Simulation summary

Pb4S3Se [P2/m, monoclinic], neutral vacancy on the S sublattice (site 1 of 3), vs. pure elements, 32 atoms/cell | rVV10 | E_f: 2.4 eV
MgZnSe2 [Pmn21, orthorhombic] | vdW-DF-cx | calculated band gap Eg: 1.9 eV
Ag2CuAl4 [Imm2] | DFT (PBEsol) | volume: 15 Å3/atom
Mg7PbGe4 [Imm2], middle pair | DFT (PBEsol) (remark: doubtful) | average DOS within approximately ±0.4 eV of the Fermi level: 0.298 states/eV per atom
delta-Al3Ni2 [P-3m1, trigonal] | DFT-LDA | average DOS within approximately ±0.4 eV of the Fermi level: 0.283 states/eV per atom
Mg4AgGa5(101) surface [P4/mmm, tetragonal], 11.9 Å slab | DFT (PBEsol) (remark: doubtful: the cells may differ in a second way, such as a distortion that only some of them made, so their differences needn't come from the stated change) | vacuum work function: 3.8 eV
Ti5VAlC3 [R3m, rhombohedral], neutral Al antisite on the vanadium site, vs. pure elements, 40 atoms/cell | MACE-MPA-0 (machine-learned potential) | E_f: -2.1 eV
Mo3VS6Se2 [P3m1, trigonal], neutral O interstitial defect, vs. pure elements, 36 atoms/cell | r2SCAN+D3(BJ) (remark: doubtful: the cells may differ in a second way, such as a distortion that only some of them made, so their differences needn't come from the stated change) | E_f: -0.7 eV
wurtz-stannite MgCu2SiSe4, Sn substitutional on Se (site 1 of 3), 6.25% Sn substitution | HISS (remark: doubtful: this method may have relaxed the cell to another structure than the given one) | calculated max. energy gap near EF: 1.690 eV | calculated energy separation between the highest filled and lowest empty states: 1.690 eV
marcasite-type ruthenium dinitride, Cu substitutional on Ru, 1 of 8 replaced | DFT (PBEsol) | average DOS within approximately ±0.4 eV of the Fermi level: 0.449 states/eV per atom
LaRh4Ge2(001) surface [P42/mnm, tetragonal], 9.7 Å slab | hybrid DFT (HSE06) | average DOS within approximately ±0.2 eV of the Fermi level: 0.649 states/eV per atom
TiSn2O6 [P42/mnm, tetragonal], Cl substitutional on O (site 2 of 2), 1 of 24 replaced | r2SCAN+D3(BJ)-ATM | M_tot per cell: 1 μ_B | largest local magnetic moment (spin contribution): 0.282 μ_B
Y3RuAu2 [P4/mmm, tetragonal], neutral vacancy on the Au sublattice, 24 atoms per supercell | DFT (r2SCAN) | mean radial displacement of the defect's first coordination shell (positive outward): -0.019 Å | maximum host-atom displacement Δr_max: 0.094 Å
In2PSb(010) surface [Ima2, orthorhombic], 11.0 Å slab | hybrid DFT (HSE06) | conduction band minimum below the vacuum level: 3.9 eV
MoCrC2 [P63/mmc, hexagonal], Co substitutional on Cr, 12.5% Co substitution | DFT (r2SCAN) | lattice parameter a: 2.842 Å | c lattice constant: 10.78 Å | mean distance between the dopant and its 6 nearest neighbours: 2.081 Å | per-atom volume change ΔV/V0: -0.253 %
TaNb2MoS8 [Pmm2, orthorhombic], neutral Mo antisite on the Nb site (site 2 of 2), 24 atoms per supercell | r2SCAN+SOC | average DOS within approximately ±0.4 eV of the Fermi level: 0.503 states/eV per atom
CmPd3, (111) film, ~7 Å thick, outermost Cm replaced by Hf | DFT (r2SCAN) | vacuum work function: 4.7 eV
TiGe(001) surface [Cmcm, orthorhombic], 5.5 Å slab | DFT (r2SCAN) | vacuum work function: 4.1 eV
Rh5AuIn4 [P4/mmm, tetragonal], neutral Rh antisite on the Au site, 40 atoms per supercell | DFT (PBEsol) | average DOS within approximately ±0.4 eV of the Fermi level: 0.639 states/eV per atom
H6SeSBr2 [R3m, rhombohedral] | DFT-LDA (remark: doubtful: it relaxed to a cell whose proportions differ from the given one's by over 8%) | me*: 0.49 mₑ
In5AlP5As [Cm, monoclinic], Sb substitutional on P (site 1 of 5), 1 of 15 replaced | r2SCAN+SOC | calculated max. energy gap near EF: 1.028 eV | calculated energy separation between the highest filled and lowest empty states: 1.028 eV
Ba4Si2Te5S3 [P1, triclinic] | DFT-LDA (remark: doubtful: it includes the strain energy of another functional's geometry) | ΔEf: -1.3 eV atom⁻¹
Ag4Al3 [I4/mmm], (001) surface, 13.9 Å film | DFT (PBEsol) | vacuum work function: 4.7 eV
Al2BP3 [Imm2], (100) surface, 5.4 Å film | DFT (PBEsol) | ionization potential: 5.5 eV